Simulation summary

Crystal & Space group & System & Method & Remark & Surface energy σ [J m-2] \\
\hline
GaIn$_{8}$Pt$_{3}$ & Pm-3m & (111) face, 11.1 Å film & DFT (r2SCAN) & - & 0.78 \\
Ag$_{4}$Ca$_{5}$Zn & P4/mmm & (110) face, 7.8 Å film & DFT-PBEsol & - & 0.72 \\
SrAg2GeSi & I4mm & (100) surface, 4.4 Å film & rev-vdW-DF2 & doubtful: it includes the strain energy of another functional's geometry & 1.06 \\
Rh3In4 & R-3m & (0001) surface, 21.7 Å film & DFT (r2SCAN) & - & 1.09 \\
Ca$_{2}$Pd$_{2}$Sr & P4/mbm & (100) face, 15.8 Å film & DFT-PBEsol & - & 0.73 \\
RbNiBr3 & P63/mmc & (10-10) surface, 12.5 Å film & hybrid DFT (HSE06) & not the ground state & 0.08 \\
β-F$_{6}$Na$_{2}$Th & - & (10-10) face, 5.2 Å film & DFT-PBEsol & - & 0.31 \\
Pd4Au3 & Immm & (010) surface, 9.9 Å film & hybrid DFT (HSE06) & doubtful: it includes the strain energy of another functional's geometry & 1.35 \\
InAlAsSb & Pmn21 & (110) surface, 7.5 Å film & hybrid DFT (HSE06) & - & 0.49 \\
RbAu2PSe4 & I222 & (010) surface, 4.0 Å film & hybrid DFT (HSE06) & - & 0.07 \\
InRh$_{2}$Y$_{2}$ & Immm & (010) face, 11.6 Å film & SevenNet-l3i5 (machine-learned potential) & - & 1.26 \\
PbSnSTe & P21/m & (010) surface, 6.5 Å film & hybrid DFT (HSE06) & - & 0.31 \\
Ir$_{2}$Sc$_{3}$Sn & P4/mmm & (110) face, 8.8 Å film & DFT (r2SCAN) & - & 1.45 \\
MgS$_{2}$Zn & Pmc2$_{1}$ & (010) face, 6.8 Å film & sX-LDA & doubtful: it includes the strain energy of another functional's geometry & 0.64 \\
CsHg$_{2}$InSe$_{4}$ & I222 & (001) face, 13.8 Å film & hybrid DFT (HSE06) & - & 0.08 \\
Fe$_{6}$Ni$_{2}$PdPt & P4mm & (110) face, 7.5 Å film & AM05 & doubtful: it includes the strain energy of another functional's geometry & 2.64 \\